DFT results

At the DFT-HSE06 level, orthorhombic SnGe2S3 (Immm) shows a calculated band gap of 0.00 eV.